| compound | system | theory | nearest-neighbor Si-Ir distance (shortest) [angstrom] | Q_Bader of solute Si [e] | normal expansion relative to the clean grain boundary [angstrom] |
|---|---|---|---|---|---|
| Si at the coherent twin boundary of a Σ3 (111)[1-10] symmetric tilt bicrystal of fcc Ir | solute in place of Ir, solute density per area 1.3 nm⁻² | r2SCAN meta-GGA | 2.68 | 1.03 | -0.01 |